Cl6RbRe (space group R-3, rhombohedral), (10-10)-plane biaxial strain: -1%
functional: r²SCAN
density of states within about 0.2 eV of the Fermi energy: 0.526 states/eV per atom
electron spin polarization in an energy window around EF: 100 %
maximum spin magnetic moment on a single atom: 1.412 Bohr magnetons
E_strain: 0.430 meV/atom
mean in-plane stress (negative in compression): -0.259 GPa

CaLiNi2Zn2 (space group P-3m1, trigonal)
functional: WC
density of states within about 0.2 eV of the Fermi energy: 0.477 states/eV per atom

Rb3Sc3Se5Te (space group Cm, monoclinic)
functional: r2SCAN+D3(BJ)-ATM
remark: doubtful
conduction-band effective mass: 0.67 m₀

CsRb3Te2 (space group P-4m2)
functional: rMS-RPBEl
formation energy per atom: -1.1 eV per atom

AlAu5Mg (space group P4/mmm, tetragonal)
functional: PET-OMat-S (machine-learned potential)
remark: without LO-TO splitting
highest-frequency Γ mode without LO–TO splitting: 288 1/cm

Al2Cu3In (space group P4/mmm, tetragonal)
functional: optB88-vdW
remark: doubtful: it relaxed to a cell whose proportions differ from the given one's by over 8%
formation energy per atom: 0.0 eV per atom

Al6As4BSb3 (space group C2/m, monoclinic)
functional: AM05
remark: doubtful: it includes the strain energy of another functional's geometry
formation energy per atom: 0.2 eV per atom

gamma′-Fe3NPd
functional: MS-PBEl
formation energy per atom: -0.1 eV per atom

AlAs5GaIn3 (space group Cm, monoclinic)
functional: HSE06
volume: 26 Å³/atom

AlGaSc (space group P6_3/mmc, hexagonal)
functional: LDA
calculated Eg: 0.0 eV

Fe6Ge2Si (space group P-62m, hexagonal)
functional: OFR2
net magnetization: 1.4 μ_B/atom

GeIn2S (space group R-3m, rhombohedral), fixed In2SiS cell
functional: HSE06
lowest optical phonon frequency at Γ (imaginary shown as negative): 88.81 1/cm

InGa4As3Sb2 (space group R3m)
functional: r²SCAN
volume: 26 Å³/atom

Cl5Cs2In (space group I4mm, tetragonal)
functional: r²SCAN
lowest optical phonon frequency at Γ (imaginary shown as negative): 29.84 1/cm
average ε∞: 2.485
long-wavelength index of refraction (isotropic average): 1.576
double refraction (ne − no): -0.036

Cl4HgPbTl2 (space group C2/m, monoclinic), (100)-plane biaxial strain: -3%
functional: QSGW
calculated Eg: 3.5 eV

CuSc2O (space group R3m), -1.5% biaxial strain in the (0001) plane
functional: LDA
volume: 13 Å³/atom

Ag4AlZn2 (space group Cmmm, orthorhombic)
functional: r²SCAN
remark: doubtful
density of states within about 0.2 eV of the Fermi energy: 0.319 states/eV per atom

As2Os3 (space group P-3m1, trigonal), shear strain of +1.5% between the [0001] and [11-20] directions
functional: r²SCAN
lowest optical phonon frequency at Γ (imaginary shown as negative): 78.80 1/cm

Ba2BiNbO6 (space group R-3, rhombohedral), (0001)-plane biaxial strain: +1%
functional: r²SCAN
E_strain: 2.270 meV/atom
mean in-plane stress (negative in compression): 2.307 GPa

Na2TlInBr4 (space group P2/m)
functional: r²SCAN
ε(0): 14

AuLaSe2 (space group C2/m, monoclinic)
functional: GW (G₀W₀@r2SCAN)
calculated Eg: 1.9 eV

Ba3O4Sr (space group Pm-3m, cubic), shear strain of +4.5% between the [110] and [001] directions
functional: LDA
calculated Eg: 1.8 eV

GaLu2 (space group I4/mmm, tetragonal), fixed Y2Ga cell
functional: PBEsol
phonon-limited in-plane resistivity ρab at 300 K: 35.90 uOhm cm
c-axis electron-phonon resistivity at 300 K: 84.76 uOhm cm
electron-phonon interaction constant lambda: 0.436
electronic mean free path at T = 300 K: 4.431 nm

AlGa2V3Zn6 (space group C2/m, monoclinic)
functional: HSE06
density of states within about 0.4 eV of the Fermi energy: 0.237 states/eV per atom
ω_max(Γ) of the simulation cell: 340.9 1/cm
energy relative to the composition-weighted average of VZn2Ga and VZn2Al in their P4/mmm forms: 1.070 meV/atom